First-principles data

## I* on Si-terminated tetragonal WSi$_2$(112) pre-covered with 4.0 N(CH$_3$)$_2$ nm⁻², supercell area of 1.24 nm²
rev-vdW-DF2 results
minimum adsorbate–surface I–Si distance: 2.60 Å